Crystal  Symmetry  System  Theory  Remark  Result
LuInV2O8  I-4m2  -  AM05  -  V/N 12.5 Å^3/atom
Sc6CuAuIn4  I4/mmm  -3% biaxial strain in the (001) plane  PBEsol  doubtful  strain energy E_s 9.291 meV/atom
AuSnSb2  Cmmm  -  rev-vdW-DF2  -  formation energy from the elements 0.02 eV/atom
Ba2LaTaO6  R-3  -  LDA  -  V/N 15.5 Å^3/atom
Nb3WSn2  Amm2  -  HSE06  -  V/N 18.4 Å^3/atom
ordered Mo0.5W0.5S3  P4cc  -  rVV10  -  m_h* (harmonic average over directions) 1.205 m_0; shear modulus (VRH average) 16.37 GPa; Young's modulus (Voigt–Reuss–Hill average) 42.67 GPa; highest zone-center phonon frequency of the computed cell 533.4 cm^-1; polycrystalline Poisson's ratio ν (Hill average) 0.303
AlScIn2N4  P2/m  -  PBEsol  -  formation energy from the elements -0.68 eV/atom
LaPdPb2Si  I4mm  on the lattice of LaPdGe2Si  TM  -  mean density of states in a window of roughly ±0.2 eV centred on E_F 0.248 states/eV per atom
NbMo2Pt  P4/mmm  -  rev-vdW-DF2  doubtful: it includes the strain energy of another functional's geometry  formation energy from the elements -0.17 eV/atom
Be2PN3  Cmc21  -0.75% uniaxial strain along [001]  PBEsol  -  lowest zone-center optical phonon frequency (negative if imaginary) 316.3 cm^-1; average high-frequency dielectric constant 4.667; directionally averaged long-wavelength refractive index 2.160
Li4SrSb2  R-3m  +4.5% shear strain between [1-100] and [0001]  HSE06  without LO-TO splitting  maximum zone-center phonon frequency (no LO-TO splitting) 396 cm^-1
PdNi2Ge4  R-3m  +3% biaxial strain in the (0001) plane  PET-OMat-S (machine-learned potential)  without LO-TO splitting  maximum zone-center phonon frequency (no LO-TO splitting) 248 cm^-1
ZnGe3O4  Pmm2  -  HSE06  -  calculated bandgap 1.15 eV
CdTe (cadmium telluride)  -  +3% uniaxial strain along [110]  PBEsol  -  lowest zone-center optical phonon frequency (negative if imaginary) 137.0 cm^-1
Rh2Al3  I4/mmm  -  PBEsol+DMFT  -  largest paramagnetic-state d-shell local moment at long times 0.077 μ_B; largest instantaneous d-electron local moment 1.119 μ_B; mass enhancement m*/m 1.089
PtSbSe  Pmn21  -  BEEF-vdW  -  V/N 23.6 Å^3/atom
VPtS3Te  P3m1  -  PBEsol+SOC  -  mean density of states in a window of roughly ±0.2 eV centred on E_F 0.440 states/eV per atom; largest atomic spin magnetic moment 1.155 μ_B; maximum magnitude of the site-projected orbital moment 0.014 μ_B
B2AsSb  R3m  -1.5% uniaxial strain along [1-100]  GW (G₀W₀@HSE06)  -  calculated E_g (direct) 2.384 eV
Sc4BiSb3Te4  I4mm  -  PET-OMat-S (machine-learned potential)  -  elastic stiffness coefficient c44 16.48 GPa; polycrystalline Poisson's ratio ν (Hill average) 0.270; polycrystalline P-wave velocity 3.691 km s⁻¹; S-wave velocity of the polycrystalline material 2.071 km s⁻¹; elastic Debye temperature θ_D 227.9 K
Ca2Pb3O8  C2/m  -  r2SCAN  -  average electron effective mass 0.36 m_0
RuNiAgAl2  I4mm  +2.25% biaxial strain in the (001) plane, other dimensions held  HSE06  -  calculated bandgap 0.00 eV
Cd3SnSe4  I-42m  -  HSE06  -  calculated E_g (direct) 2.145 eV
BaPdAs  P-6m2  -  PET-OMat-S (machine-learned potential)  -  V/N 26.9 Å^3/atom
L21 MnPd2Ge  -  -  PBEsol+DMFT  -  largest paramagnetic-state d-shell local moment at long times 3.919 μ_B; largest instantaneous d-electron local moment 4.007 μ_B